Relaxed structures from a DFT study of the reaction HCOOH* → HCO* + OH* on Ir(111) precovered with 3.9 CO per nm²

They can include metastable forms and reference structures, such as a clean host or a free molecule. Learned potentials proposed many of the starting structures, and made any amorphous part.

A slab (C4Ir96O4), relaxed in rev-vdW-DF2 with the first 64 atoms held:
104
Lattice="10.9144 0 0 -5.4572 9.4522 0 0 0 27.5" pbc="T T F"
Ir 1.364 0.788 6
Ir 4.093 0.788 6
Ir 6.822 0.788 6
Ir 9.55 0.788 6
Ir 0 3.151 6
Ir 2.729 3.151 6
Ir 5.457 3.151 6
Ir 8.186 3.151 6
Ir -1.364 5.514 6
Ir 1.364 5.514 6
Ir 4.093 5.514 6
Ir 6.822 5.514 6
Ir -2.729 7.877 6
Ir 0 7.877 6
Ir 2.729 7.877 6
Ir 5.457 7.877 6
Ir 0 0 8.228
Ir 2.729 0 8.228
Ir 5.457 0 8.228
Ir 8.186 0 8.228
Ir -1.364 2.363 8.228
Ir 1.364 2.363 8.228
Ir 4.093 2.363 8.228
Ir 6.822 2.363 8.228
Ir -2.729 4.726 8.228
Ir 0 4.726 8.228
Ir 2.729 4.726 8.228
Ir 5.457 4.726 8.228
Ir -4.093 7.089 8.228
Ir -1.364 7.089 8.228
Ir 1.364 7.089 8.228
Ir 4.093 7.089 8.228
Ir 0 1.575 10.456
Ir 2.729 1.575 10.456
Ir 5.457 1.575 10.456
Ir 8.186 1.575 10.456
Ir -1.364 3.938 10.456
Ir 1.364 3.938 10.456
Ir 4.093 3.938 10.456
Ir 6.822 3.938 10.456
Ir -2.729 6.301 10.456
Ir 0 6.301 10.456
Ir 2.729 6.301 10.456
Ir 5.457 6.301 10.456
Ir -4.093 8.665 10.456
Ir -1.364 8.665 10.456
Ir 1.364 8.665 10.456
Ir 4.093 8.665 10.456
Ir 1.364 0.788 12.684
Ir 4.093 0.788 12.684
Ir 6.822 0.788 12.684
Ir 9.55 0.788 12.684
Ir 0 3.151 12.684
Ir 2.729 3.151 12.684
Ir 5.457 3.151 12.684
Ir 8.186 3.151 12.684
Ir -1.364 5.514 12.684
Ir 1.364 5.514 12.684
Ir 4.093 5.514 12.684
Ir 6.822 5.514 12.684
Ir -2.729 7.877 12.684
Ir 0 7.877 12.684
Ir 2.729 7.877 12.684
Ir 5.457 7.877 12.684
Ir 2.739 0.003 14.899
Ir 5.467 0.005 14.904
Ir 1.375 2.365 14.899
Ir 4.112 2.373 14.932
Ir 6.806 2.35 14.909
Ir 9.551 2.357 14.891
Ir 0.01 4.742 14.905
Ir 2.739 4.727 14.902
Ir 5.446 4.712 14.907
Ir 8.186 4.72 14.892
Ir -1.344 7.086 14.905
Ir 1.362 7.082 14.909
Ir 4.094 7.094 14.905
Ir 6.821 7.084 14.892
Ir 2.734 9.441 14.903
Ir 5.443 9.438 14.904
Ir 0.015 1.584 17.061
Ir 2.707 1.555 17.067
Ir 8.219 1.591 17.068
Ir -1.363 3.921 17.061
Ir 1.36 3.91 17.067
Ir 6.862 3.946 17.065
Ir -2.736 6.292 17.07
Ir 2.738 6.307 17.054
Ir 5.496 6.298 17.06
Ir 1.378 8.649 17.055
Ir -4.064 8.655 17.07
Ir -1.379 8.662 17.06
Ir 5.485 1.547 17.295
Ir 4.089 3.959 17.3
Ir 0.001 6.292 17.302
Ir 4.114 8.665 17.312
C 5.589 1.392 19.132
C 4.01 4.117 19.137
C 0.029 6.304 19.147
C 4.098 8.656 19.156
O 5.656 1.29 20.282
O 3.956 4.218 20.288
O 0.05 6.314 20.302
O 4.09 8.65 20.312
